Computed values

NbCo2 in Fd-3m, neutral Co vacancy, 24-atom cell by PBEsol -> density of states within about 0.4 eV of the Fermi energy 1.525 states/eV per atom
ordered In₀.₅Al₀.₂₅Ga₀.₂₅Sb in No. 82 by PBEsol -> polycrystalline longitudinal sound velocity 3.900 km/s, speed of sound (shear waves, polycrystal) 2.166 km/s, elastic Debye temperature θD 227.2 K
trigonal Te in No. 152, neutral single vacancy (V_{Te}), 27-atom supercell, referenced to the pure elements by PBE (remark: doubtful) -> defect formation enthalpy ΔHf 1.02 eV; vs measured: Te (P3121): vacancy formation energy = 0.8 eV (single crystal, approximate, from quenched-in acceptor concentration attributed to vacancies, quenching)
B2 CoAl(110), 6.0-Å-thick slab by PET-MAD-S 1.6 (machine-learned potential) -> E_surf 2.45 J/m2
Cu2NiSn in P21/m, (010) surface, 8.6 Å film by PBEsol -> electron work function 4.68 eV
ordered InSe₀.₅S₀.₅ in No. 8, neutral vacancy on the indium sublattice (V_{In}) (site 1 of 6), 36 atoms per supercell by PBE+D3(BJ) -> calculated maximum gap around the Fermi energy 0.695 eV, calculated occupied-unoccupied gap 0.000 eV
IrRhCu₆ in No. 187 by PBEsol -> density of states within about 0.4 eV of the Fermi energy 0.827 states/eV per atom
stannite Cu₂CdSnTe₄, neutral vacancy on the copper sublattice (V_{Cu}), 32-atom supercell, referenced to the pure elements by PET-OMat-S (machine-learned potential) -> defect formation enthalpy ΔHf 0.32 eV